First-principles data

[HSE06 ΔSCF] amorphous SiO2 with an amorphous Hf0.5Zr0.5O2 overlayer, O atom (bonded to 3 Zr at 2.02 to 2.20 Å; 2.1 Å from the defect's centre; 5.1 Å into the amorphous Hf0.5Zr0.5O2 from the interface) at an O vacancy (charge +2; 5.6 Å into the amorphous Hf0.5Zr0.5O2 from the interface) in a stack (remark: atoms' shifts narrowly missed their lab check; one small model of the interface; includes a wider rearrangement of the stack): O 1s BE shift vs. the same atom without the defect = 0.42 eV